Computed values

Ca2 Cd1 O3 (P3̄m1, No. 164) / r2SCAN meta-GGA / static permittivity 14.8
ordered W₀.₁₂₅Mo₀.₈₇₅ (I4/mmm, No. 139) / optB88-vdW / volume 15.9 Å³ per atom